Computed values

With r²SCAN, we obtain for Sm8HfPd7Sb16 [I-4m2] a density ρ of 8.64 g/cm3, a formation energy with respect to competing phases of 60 meV atom⁻¹ and a N(EF) of 0.54 per eV per atom.

Calculations on ordered Mg0.8Cd0.2Te [I-4] with r2SCAN+rVV10 yield a bulk elastic modulus of 39 GPa.

Calculations on Ti3Al5 [Cmmm] with r²SCAN yield a bulk elastic modulus of 116 GPa.

Calculations on the (1 1 1) face of Y2AuGe [Amm2] with r²SCAN yield a surface energy of 1.1 J m⁻².

With r²SCAN, we obtain for the (1 1 0) face of Zn2AlO2N [Cmc2_1] a surface energy of 1.6 J m⁻².

With r²SCAN, we obtain for the (1 3 1) face of YGe3 [Cmcm] a non-dissociative H2 adsorption energy with the r2SCAN functional of -0.21 eV.

With r²SCAN, we obtain for HgZn15Si8O40 [P1] a net magnetization of 0.0 μB/atom.

Calculations on W5MnB18 [P3m1] with r²SCAN yield a mean atomic volume of 9 Å3/atom.

Calculations on La2PS [R-3m] with r2SCAN+rVV10 yield a net magnetization of 0.0 μB/atom.

With r²SCAN, we obtain for the Be interstitial in Cu8Si [I4/mmm] (remark: with the framework broken) a Be–host binding energy for a single guest atom of -1.67 eV.

Calculations on the (0 0 1) face of ordered Ba1.75Sr1.25MoN4 [P2_1] with r²SCAN yield a surface energy of 0.9 J m⁻².

Calculations on the (1 0 1) face of orthorhombic MoGe2 with RPBE yield a surface energy of 1.5 J m⁻².